Calculations on the gas-phase dissociation hmds⁻ → (CH3)2SiNSi(CH3)3 + CH3⁻ (parent molecule: bis(trimethylsilyl)aminyl radical) with ωB97M-V//ωB97X-D3(BJ) (remark: not checked against measurements) yield a dissociation energy at 0 K of 4.16 eV.
Calculations on the gas-phase dissociation RuO2Br⁺ → RuOBr + O⁺ with ωB97M-V//ωB97X-D3(BJ) (remark: not checked against measurements; unsure, as CCSD(T) disagrees; a ground state's spin is unsure) yield a dissociation energy at 0 K of 8.01 eV.
With ωB97M-V//ωB97X-D3(BJ), we obtain for removal of one neutral chlorine atom from InCl(OH2)⁺ in vacuum to leave In(OH2)⁺ (remark: not checked against measurements) a dissociation energy at 0 K of 1.09 eV.
With ωB97M-V//ωB97X-D3(BJ), we obtain for the gas-phase dissociation HfO(OH)2⁻ → Hf(OH)2 + O⁻ (remark: not checked against measurements) a dissociation energy at 0 K of 6.58 eV.
Calculations on the gas-phase dissociation AlMe2(vinyl)⁻ → AlMe2⁻ + C2H3 with ωB97M-V//ωB97X-D3(BJ) (remark: not checked against measurements; the ion is at best metastable) yield a dissociation energy at 0 K of 3.00 eV.
Calculations on the gas-phase reaction Mo(C6H6)(CO)2⁻ → Mo(CO)2⁻ + C6H6 with ωB97M-V//ωB97X-D3(BJ) (remark: not checked against measurements) yield a dissociation energy at 0 K of 2.91 eV.
Calculations on anion dissociation (NbOCl⁻ → NbCl + O⁻, gas phase) with ωB97M-V//ωB97X-D3(BJ) (remark: not checked against measurements) yield a dissociation energy at 0 K of 7.57 eV.
Calculations on the gas-phase dissociation GeH3(SMe)⁻ → GeH3 + SMe⁻ with ωB97M-V//ωB97X-D3(BJ) (remark: not checked against measurements; the ion is at best metastable) yield a dissociation energy at 0 K of 1.04 eV.
With ωB97M-V//ωB97X-D3(BJ), we obtain for the gas-phase dissociation Zn(NMe2)⁺ → Zn + NMe2⁺ (remark: not checked against measurements; a ground state's spin is unsure; the ion is taken intact, though it has a lower isomer) a dissociation energy at 0 K of 1.88 eV.
With ωB97M-V//ωB97X-D3(BJ), we obtain for the gas-phase dissociation of the weakly bound complex BH(OH2)⁻ into B(OH2) and H⁻ (remark: not checked against measurements; more diffuse functions might bind the anion more) a dissociation energy at 0 K of 6.48 eV.
Calculations on the gas-phase fragmentation of PHBr⁺ to H⁺ and neutral PBr with ωB97M-V//ωB97X-D3(BJ) (remark: not checked against measurements) yield a dissociation energy at 0 K of 7.70 eV.
Calculations on the gas-phase dissociation Mg(NEt2)(OH)⁺ → Mg(NEt2) + OH⁺ with ωB97M-V//ωB97X-D3(BJ) (remark: not checked against measurements) yield a dissociation energy at 0 K of 10.59 eV.
With ωB97M-V//ωB97X-D3(BJ), we obtain for the gas-phase dissociation GeOBr2⁻ → GeBr2 + O⁻ (remark: not checked against measurements; unsure, as CCSD(T) disagrees) a dissociation energy at 0 K of 4.45 eV.
Calculations on the gas-phase dissociation MoCpMe(CO)⁺ → MoCpMe + CO⁺ with ωB97M-V//ωB97X-D3(BJ) (remark: not checked against measurements) yield a dissociation energy at 0 K of 9.48 eV.
Calculations on the gas-phase dissociation InMe2(NCO)⁺ → InMe2 + NCO⁺ with ωB97M-V//ωB97X-D3(BJ) (remark: not checked against measurements) yield a dissociation energy at 0 K of 6.84 eV.
With ωB97M-V//ωB97X-D3(BJ), we obtain for the gas-phase dissociation SeMe(NCO)⁻ → Se(NCO) + CH3⁻ (remark: not checked against measurements) a dissociation energy at 0 K of 3.83 eV.